A single vacancy neighboring a substitutional B dopant in Si (charge 0, spin 1/2, about Cs symmetry, nucleus: Si with 4 Si at 2.36 Å, 5.9 Å from the atom with the most spin, mean of 2 alike) was studied in PBEsol on HSE06 geometries, where its Voronoi spin population of the atom equals 0.017 electrons.